Simulation summary

rev-vdW-DF2 gives rhombohedral Sb2Se3 (R-3m) a magnetization M of 0.00 μ_B/atom.
r2SCAN meta-GGA predicts that Dy$_2$MgTiO$_6$ (R3m, #160) (remark: 4f moments left out) has a magnetization M of 0.00 μ_B/atom.
r2SCAN meta-GGA gives La$_2$Ni$_2$I (P$\bar{6}$m2, #187) a magnetization M of 0.00 μ_B/atom.
r2SCAN meta-GGA gives SrCdZnSb2 (P3m1) a magnetization M of 0.00 μ_B/atom.